{"compound": "TiPtP", "space_group": "#62", "method": "r²SCAN", "average volume per atom [Å^3/atom]": 14.5}
{"compound": "Ca4Mg[B4O6(OH)6](CO3)2", "space_group": "C2/m", "method": "r²SCAN+rVV10", "b-axis hole effective mass [m_e]": 4.3, "hole band mass in a direction inclined at 2° to [001] [m_e]": 4.8}
{"compound": "Y3ScC2S2", "space_group": "P3m1", "method": "r²SCAN", "mh* (ab plane) [m_e]": 0.55, "m*h,∥c [m_e]": 0.46}
{"compound": "C12H6O4S2", "space_group": "P21/c", "method": "r²SCAN + SOC", "SOC-induced valence-band spin splitting [meV]": 0.00, "spin-splitting parameter α of the valence band [eV Å]": 0.00, "conduction band spin-splitting energy [meV]": 0.00, "CB spin-splitting coefficient α [eV Å]": 0.00}